When a surface Al atom (bonded to 6 O; 3.6 Å below the surface's top heavy atom; one of 14 alike) of chlorinated α-Al2O3(0001), with 5.1 terminal Cl and 5.1 bridging OH per nm² is calculated with PBEsol ΔSCF on r2SCAN+rVV10 geometries (remark: its lab check passed, but had no case like this), the Al 2p3/2 binding energy shift relative to the substrate peak is -0.24 eV.